With binary-encounter-Bethe (BEB) theory on Hartree-Fock orbitals with an ωB97M-V threshold, we obtain for gaseous MoCpCl(CO) (name: carbonylchloro(cyclopentadienyl)molybdenum) (remark: not checked against measurements; Hartree-Fock's electronic state may differ from DFT's) an electron-impact TICS at 50 eV of 19.2 Å², an electron-impact TICS at 70 eV of 20.5 Å², an electron-impact TICS at 100 eV of 20.1 Å², an electron-impact TICS at 200 eV of 16.2 Å², an electron-impact TICS at 500 eV of 9.60 Å² and an electron-impact TICS at 1000 eV of 5.85 Å².
With PBEsol on rescaled r²SCAN geometries, we obtain for an isolated 1.09 nm thick (110) slab of Ir (space group Fm-3m, #225) (slab of 8 atomic layers, ordered H adlayer (9.5 atoms/nm²) on the top surface) (remark: not checked against measurements) an E_ads per H atom (vs. ½ H2, negative = exothermic, ZPE excluded) of -0.80 eV.
Calculations on gaseous GeH3(NEt2) (name: (diethylamino)germane) with ωB97X-D3(BJ) yield a charge on the Ge atom from Hirshfeld population analysis (HPA) of 0.32 e, an algebraically smallest Hirshfeld (stockholder) charge on one hydrogen atom bound solely to the central germanium of -0.08 e, a maximum partial charge (Hirshfeld) of any monatomic H ligand on the central Ge of -0.06 e and a Hirshfeld charge of the diethylamido group of -0.12 e.
With rev-vdW-DF2, we obtain for the CCCH2CH2CH(O)CH ring adsorbed on W(110) (remark: this method missed its lab check) a ΔE_form with H2O, CH4 and H2 gases as the energy reference of 3.32 eV.
Calculations on H transfer from adsorbed CH3CH2CH2CH3 to the Ni/Si-terminated NiSi(010) surface (unit cell with b < a < c) to give CH3CH2CH2CH2* and H* with RPBE//rev-vdW-DF2 (remark: the reactant is unbound in this method, so this means little) yield a reaction barrier measured from the adsorbed reactant of 1.51 eV.
With r²SCAN on r²SCAN+rVV10 geometries, we obtain for an O atom (in a molecule with no bond to the surface; bonded to H and O; accepting an H bond from O, donating an H bond to O) of intact adsorbed H2O2 on α-cristobalite SiO2(101) with 4.9 single silanols per nm² (coverage 0.61 per nm²) a Bader charge on O in the ground state of -0.65 e.
With HSE06 on r²SCAN geometries, we obtain for a Zn atom (bonded to 4 O; 3.75 Å from the defect) at interstitial H (charge +1; as a hydroxyl; nearest metals Zn at 2.5 Å, Zn at 2.6 Å, In at 2.6 Å, In at 2.6 Å and In at 2.8 Å) in amorphous InGaZnO_x (In/Ga/Zn molar ratio 5/1/6) (remark: such values missed their lab check; a learned potential made the glass) an electric quadrupole interaction constant C_Q(⁶⁷Zn) of 14.0 MHz.
Calculations on the gas-phase reaction HfCp2Cl2 + SiH3OH → Hf(OSiH3)CpCl2 + CpH (second reactant: a molecular model of a lone silanol, in its smallest model; surface modeled: silica) with ωB97X-D3(BJ) yield an internuclear separation of the reacting Hf–C bond in the first reactant of 2.48 Å, a Mayer bond order (MBO) of the reactive Hf–C bond in the first reactant of 1.80, an atomic charge of Hf in the first reactant from Hirshfeld population analysis of 0.51 e, a H–O interatomic distance for the bond undergoing reaction in the second reactant of 0.96 Å and a H-O Mayer BO (reacting bond, reactant 2) of 0.94.
Calculations on polar o-ZrO2 with 6.25% of the cations replaced by Ti (in-plane cell vectors of the polar phase's (001) plane scaled by +2% biaxial strain, own orientation of lowest energy, one special quasi-random Zr30Ti2O64 cell) with DFT (PBEsol) (remark: not checked against measurements) yield a smallest pseudocubic lattice constant of 4.979 Å, a b_pc (a_pc ≤ b_pc ≤ c_pc) of 5.131 Å and a long-axis lattice parameter of the pseudocubic cell of 5.354 Å.
Calculations on the vacancy-mediated jump of one Mg solute atom into an adjacent vacant Ag site in Ag (space group Fm-3m, #225) (d = 2.9 Å, Δ(x, y, z) = (0, 0.5, 0.5) in fractional coordinates) with DFT (PBEsol) (remark: not checked against measurements) yield a migration barrier of 0.44 eV.
Calculations on wurtzite GaN co-doped with Zn (16.7% of cation sites) and Si (16.7% of cation sites) ((0001) growth plane, 0% biaxial strain, disorder represented by a single quasi-random Ga32Zn8Si8N48 supercell) with DFT-LDA (remark: not checked against measurements) yield a static dielectric constant in the c-plane, strain-clamped of 10.15 and a c-axis static dielectric constant, strain-clamped of 11.10.
Calculations on a C atom (bonded to 2 H and 2 C; one of 2 alike) of intact adsorbed BuNH2 on amorphous HfO2 with 6.7 OH groups/nm² (at a coverage of 0.84/nm²) with HSE06 ΔSCF on r²SCAN+rVV10 geometries (remark: not checked against measurements; one small patch, and a learned potential made the glass) yield a core-level C 1s binding-energy shift (relative to C bonded to 2 H and 2 C in gaseous BuNH2, 1.52 and 1.53 Å from its heavy neighbours) of -0.74 eV.
Calculations on an O atom (bonded to 1 In, 2 Ga and 1 Zn; 3.12 Å from the defect) at an O vacancy holding one H (charge +1; as H on metal; the missing O was bonded to 1 In and 3 Ga; nearest metals Ga at 2.0 Å, Ga at 2.3 Å, Ga at 2.4 Å, In at 2.5 Å and Ga at 3.7 Å) in am-InGaZnO4 with r2SCAN meta-GGA (remark: not checked against measurements; a learned potential made the glass; without the cell's charged background, about 0.2 eV higher per unit of positive charge; with the core hole its sign may differ) yield an initial-state O 1s core-level binding energy shift relative to the O average in the defect-free film of 0.58 eV and an initial-state O 1s core-level binding energy shift relative to the same atom in the defect-free structure of 0.10 eV.
Calculations on the gas-phase reaction GaCl2(NHiPr) → GaCl2 + NHiPr with CCSD(T)//PBE0-D3(BJ) (remark: not checked against measurements) yield a bond dissociation enthalpy at 298 K of 351.3 kJ/mol.
Calculations on the reaction O-H* + (O)2AlMe* → (O)3Al* + CH4 (later ligand exchange; following O-H* + AlMe3 → O-AlMe2* + CH4 and then O-H* + O-AlMe2* → (O)2AlMe* + CH4; the grafted Al is bonded to one Al, two O and one OH of the surface) on α-Al2O3(0001), hydroxylated, 15.3 bridging OH groups/nm² (1.37 nm² slab cell) with rev-vdW-DF2//r²SCAN+rVV10 (remark: r2SCAN+rVV10 missed its lab check on barriers) yield a barrier height of 1.99 eV.
With ωB97M-V without VV10//ωB97X-D3(BJ), we obtain for gaseous SiF3(NHMe) (name: trifluoro(methylamino)silane) a dipole moment of 2.99 D.
Calculations on gaseous MgCp2(SMe2) with PBE0-D3(BJ) yield a dipole moment of 4.33 D, an E_HOMO of -5.86 eV, a computed H-L gap of 5.39 eV, an E_ZPE of 642.3 kJ/mol, a standard molar entropy S°_m(298 K) of 527 J/(mol K) and a harmonic wavenumber of the most intense infrared absorption of 785 cm^-1.
With r²SCAN on HSE06 geometries, we obtain for a vacancy of O next to a vacancy of O in HfZrO4 (space group Pc) (polar orthorhombic phase, Hf and Zr in alternate (001) planes, charge -1, spin 1/2, on the O site with 2 Hf and 2 Zr at a mean 2.19 Å and the O site with 2 Hf and 2 Zr at a mean 2.19 Å, about C1 symmetry, nucleus: Zr with 5 O at 2.12 to 2.28 Å, with the most spin) (remark: hardly checked against measurements for such a metal; this charge is never the stable one; much of the isotropic part may be the PAW potential's error; the isotropic part is numerically unsure by about 3 MHz; the orbital term is left out, and may be large; the isotropic part lacks core polarization; in a test radical the isotropic part was over 25% off the all-electron value) an a_iso(⁹¹Zr) of 23.9 MHz.
With LC-ωPBE-D3(BJ)/SMD//B3LYP-D4, we obtain for Si-Si scission by H3PO4(aq) (Si model cluster: SiH(SiH3)(OH)-SiH3) (direct reaction in 1 M etchant without forming an adduct, 3 extra explicit solvent waters) (remark: this method missed its lab check; the change with temperature is unreliable) a log10 of the reaction rate per bond in 1/s from the Eyring equation at 80 °C with 1 M etchant of -6.7 and a log10 of the reaction rate per bond in 1/s from the Eyring equation at 160 °C with 1 M etchant of -5.1.
Calculations on the reaction F(g) → F(surface) on clean Mo(110) surface after uptake of 1.2 F atoms/nm² (lateral cell area of 0.84 nm²) with r²SCAN+rVV10 (remark: this method missed its lab check) yield a mean differential reaction energy over the range from zero to this coverage of -5.16 eV.
With r²SCAN-D4/SMD//B3LYP-D4, we obtain for CH3C(O)OOH + SiF3(SiH3) → CH3COOH + SiF3(OSiH3) (in water) (in pure water, 1 M undissociated molecules, continuum solvation only) (remark: checked against only a few measurements) a Gibbs free energy change for the reaction at 25 °C of -520.2 kJ/mol.
Calculations on a Ga atom (bonded to 4 O; 3.97 Å from the defect) at interstitial H (charge +1; as a hydroxyl; nearest metals Ga at 2.4 Å, Zn at 2.5 Å, Ga at 3.2 Å, In at 3.3 Å and In at 3.6 Å) in amorphous InGaZnO_x (In/Ga/Zn molar ratio 1/1/2) with r2SCAN meta-GGA (remark: not checked against measurements; a learned potential made the glass; without the cell's charged background, about 0.2 eV higher per unit of positive charge; with the core hole its sign may differ) yield an initial-state Ga 1s core-level binding energy shift relative to the Ga average in the defect-free film of -0.31 eV and an initial-state Ga 1s core-level binding energy shift relative to the same atom in the defect-free structure of 0.02 eV.
With r²SCAN+rVV10//rev-vdW-DF2, we obtain for an adlayer of atomic O on N-terminated ε-TaN(10-11) (1.12 nm² cell) (remark: not checked against measurements; the surface itself rearranges; lies above a mixture of thinner and denser layers in rev-vdW-DF2) an average formation energy per adsorbed species at 14.3 per square nanometre, relative to O2 in the gas phase of -3.27 eV.
With DFT-LDA, we obtain for a 5-layer stack of MoS2 in AbA BcB CbC BaB AcA stacking (site letters run upward through the stack, cations lowercase and anions uppercase) (remark: not checked against measurements) an interlayer distance between the facing atomic planes of layers 1 and 2 from the bottom of 2.893 Å, an interlayer distance between the facing atomic planes of layers 2 and 3 from the bottom of 2.927 Å, an interlayer distance between the facing atomic planes of layers 3 and 4 from the bottom of 2.897 Å and an interlayer distance between the facing atomic planes of layers 4 and 5 from the bottom of 2.893 Å.